First-principles data

## gamma-GaSe, Ti replacing Se (site 1 of 2), site fraction 1/14
r²SCAN+rVV10 results
a-axis length: 3.768 Å
unit-cell parameter c: 22.86 Å
average of the 3 shortest interatomic distances from the doping site: 2.672 Å
change in cell volume per atom: -4.470 %

## Cs2Sr2AsBi [P4mm, tetragonal]
HSE results
a-axis length: 5.629 Å
unit-cell parameter c: 8.726 Å

## Ta5W2CN6 [P3m1, trigonal], Ti replacing W (site 2 of 2), with 25% titanium
r²SCAN results
a-axis length: 2.936 Å
unit-cell parameter c: 20.00 Å
average of the 6 shortest interatomic distances from the doping site: 2.208 Å
change in cell volume per atom: -0.336 %

## TlSe-type InGaSe2, Hg replacing Ga, site fraction 1/8
r²SCAN results
a-axis length: 8.138 Å
unit-cell parameter c: 6.213 Å
average of the 4 shortest interatomic distances from the doping site: 2.656 Å
change in cell volume per atom: -0.454 %